| Compound | Space group | Functional | ΔH_f [eV/atom] |
|---|---|---|---|
| Mg2Y3Sn | P-3m1, #164 | r²SCAN+SOC | -0.40 |
| TiZr2S2Se4 | C2/m | BEEF-vdW | -1.34 |